(0001)-oriented β-Si₃N₄ covered by NH₂ and NH species at respective areal densities of 6.0 and 6.0 per nm², etch step (*N)2(*NH)SiBr + H2O(g) → (*N)2SiBr(OH)···*NH2 (H2O adding across the Si-N back bond (to *NH)), lateral cell size: 1.50 nm² | rev-vdW-DF2//r2SCAN+rVV10 (remark: r2SCAN+rVV10 missed its lab check on barriers; a lower path may exist) | activation barrier (from the adsorbed state): 1.94 eV | transition-state energy (relative to the separated reactants): 1.48 eV
amorphous 4:2:3 indium-gallium-zinc oxide, In atom (bonded to 5 O; 3.87 Å from the defect) at an O vacancy (charge 0; the missing O was bonded to 4 In; nearest metals In at 2.2 Å, In at 2.2 Å, In at 2.4 Å, In at 2.4 Å and In at 3.1 Å) | r2SCAN meta-GGA (remark: such values missed their lab check, which had only other elements; a learned potential made the glass) | quadrupole coupling C_Q of ¹¹⁵In: 257 MHz | field-gradient asymmetry η: 0.40